Crystal & Symmetry & Functional & Density [g/cm³] & Energy above competing phases [meV/atom] & Cohesive energy [eV/atom] & States at Fermi level [per eV per atom] \\
\hline
La3Ag5Zn6 & Immm & DFT-r2SCAN & 7.79 & 35 & 2.78 & 0.49 \\